When RbPbCl3 [Pnma, No. 62] is calculated with HSE06 hybrid DFT, the computed smallest valence-to-conduction band separation at the same k-point is 4.56 eV.
We ran HSE06 hybrid DFT on TlSnF7 [R3, No. 146] and found that its computed smallest valence-to-conduction band separation at the same k-point is 3.63 eV.
When Y3Bi4O8Cl5 [P4mm] is calculated with HSE06 hybrid DFT, the computed smallest valence-to-conduction band separation at the same k-point is 2.60 eV.
When RbRu(CO3)2 [R-3, No. 148] is calculated with r²SCANh, the computed smallest valence-to-conduction band separation at the same k-point is 1.89 eV and the volumetric mass density is 3.89 g/cm3.
We ran HSE06 hybrid DFT on CsIrO2 [R-3m, No. 166] and found that its computed smallest valence-to-conduction band separation at the same k-point is 3.39 eV.
When Cu2BH3S4 [P1, No. 1] is calculated with HSEsol, the computed smallest valence-to-conduction band separation at the same k-point is 3.57 eV, the volumetric mass density is 3.42 g/cm3 and the decomposition energy (negative if stable) is 6 meV atom⁻¹.
We ran HSE06 hybrid DFT on LuSbO4 [I4_1md, No. 109] and found that its computed smallest valence-to-conduction band separation at the same k-point is 2.69 eV.
When Cs3W2Cl9 [R3m] is calculated with r²SCAN+U+rVV10, the computed smallest valence-to-conduction band separation at the same k-point is 4.05 eV.